[DFT (PBEsol)] spinel CuTi₂S₄: rigidity modulus = 37 GPa, Young's modulus (Y) = 100 GPa
[r2SCAN meta-GGA] tetragonal ThHg₂Sn [I4/mmm]: rigidity modulus = 21 GPa, Young's modulus (Y) = 57 GPa
[r2SCAN meta-GGA] tetragonal Mg₂ZnN₂ [I4/mmm]: rigidity modulus = 63 GPa, Young's modulus (Y) = 162 GPa
[r2SCAN meta-GGA] Cs2Ca2TeO6 [R-3]: rigidity modulus = 29 GPa, Young's modulus (Y) = 75 GPa
[r2SCAN meta-GGA] La2NCl [R-3m]: rigidity modulus = 39 GPa, Young's modulus (Y) = 99 GPa
[r2SCAN meta-GGA] hexagonal BaAl(BO₃)F₂ (BABF) [P6̄2c]: rigidity modulus = 43 GPa, Young's modulus (Y) = 109 GPa
[r2SCAN+U] monoclinic ZrVO₄ [P2/c]: rigidity modulus = 100 GPa, Young's modulus (Y) = 262 GPa
[r2SCAN+U] triclinic BaTi₆O₁₃ (barium hexatitanate) [P1̄]: rigidity modulus = 71 GPa, Young's modulus (Y) = 183 GPa
[r2SCAN meta-GGA] tetragonal Cs₂HgSnSe₄ [I4̄2m]: rigidity modulus = 10 GPa, Young's modulus (Y) = 26 GPa
[r2SCAN+rVV10] ScSbS4 [P-1]: rigidity modulus = 15 GPa, Young's modulus (Y) = 37 GPa
[r2SCAN meta-GGA] zinc-blende cadmium sulfide, ISPIN = 1: rigidity modulus = 17.1 GPa, Young's modulus (Y) = 46.8 GPa [experimental value: CdS (P63mc): Young's modulus = 42 GPa; CdS (hexagonal, P63mc): shear modulus = 15 GPa (polycrystal, 293 K)]
[r2SCAN meta-GGA] MnP-type PdSn: rigidity modulus = 40 GPa, Young's modulus (Y) = 106.4 GPa
[r2SCAN+rVV10] rhombohedral TlGe₃SbTe₅ [R3m]: rigidity modulus = 25 GPa, Young's modulus (Y) = 61 GPa
[r2SCAN meta-GGA] rhombohedral CaTaN₂ [R3̄m]: rigidity modulus = 158 GPa, Young's modulus (Y) = 381 GPa
[r2SCAN meta-GGA] Ca2TiO4 [I4/mmm]: rigidity modulus = 91 GPa, Young's modulus (Y) = 228 GPa
[r2SCAN+rVV10] Sc2AsSe [P63/mmc]: rigidity modulus = 61 GPa, Young's modulus (Y) = 149 GPa
[r2SCAN meta-GGA] cubic W₇Cr [Im3̄m]: rigidity modulus = 155 GPa, Young's modulus (Y) = 397 GPa
[r2SCAN meta-GGA] VPd15Sn4 [P4/mmm]: rigidity modulus = 65 GPa, Young's modulus (Y) = 172 GPa
[r2SCAN meta-GGA] monoclinic In₂AlAs₃ [Cc]: rigidity modulus = 34 GPa, Young's modulus (Y) = 86 GPa
[r2SCAN+rVV10] tetragonal Ba₂Ca₂Sb₂O [I4/mmm]: rigidity modulus = 30 GPa, Young's modulus (Y) = 73 GPa
[r2SCAN meta-GGA] Hf3Zr2Ni2 [Cmmm]: rigidity modulus = 37 GPa, Young's modulus (Y) = 100 GPa
[r2SCAN meta-GGA] rock-salt HfN [Fm-3m]: rigidity modulus = 164 GPa, Young's modulus (Y) = 413 GPa [experimental value: shear modulus = 174 GPa (rock salt), Young's modulus = 464 GPa (NaCl type)]
[r2SCAN+U] monoclinic Mg₂V₄O₉ [C2/c]: rigidity modulus = 87.2 GPa, Young's modulus (Y) = 226 GPa
[r2SCAN meta-GGA] monoclinic Th₂C₂Sb [C2/m]: rigidity modulus = 50 GPa, Young's modulus (Y) = 129 GPa
[r2SCAN+U+rVV10] orthorhombic perovskite scandium chromite: rigidity modulus = 109 GPa, Young's modulus (Y) = 280 GPa
[r2SCAN meta-GGA] rhombohedral Te₄O₉ [R3̄]: rigidity modulus = 25 GPa, Young's modulus (Y) = 63 GPa
[r2SCAN meta-GGA] cubic HfMn [Pm3̄m]: rigidity modulus = 18 GPa, Young's modulus (Y) = 50 GPa
[r2SCAN+U] monoclinic Ba₃Cr₂O₈ (barium chromate(V)) [C2]: rigidity modulus = 35 GPa, Young's modulus (Y) = 91 GPa
[r2SCAN meta-GGA] tetragonal Mn₂FeB₂ [P4/mbm]: rigidity modulus = 164 GPa, Young's modulus (Y) = 394 GPa
[r2SCAN+U] cobalt chromite spinel: rigidity modulus = 83 GPa, Young's modulus (Y) = 217 GPa
[r2SCAN meta-GGA] tetragonal ZrPt₂Cu [P4/mmm]: rigidity modulus = 49 GPa, Young's modulus (Y) = 136 GPa
[DFT (PBEsol)] hexagonal Ti₃Co₂Ga₃ [P6₃/mcm]: rigidity modulus = 51 GPa, Young's modulus (Y) = 137 GPa